Simulation summary

crystal	symmetry	measured	functional	result
potassium tetrafluorocuprate(II)	Cmce	K2CuF4 (phase not stated): density = 3.29 g/cm³	r²SCAN+U+rVV10	density 3.41 g/cm³; energy above competing phases -5 meV/atom
ScGd3O6	Ia-3	-	DFT-r2SCAN	density 6.90 g/cm³; energy above competing phases 42 meV/atom; cohesive energy 7.03 eV/atom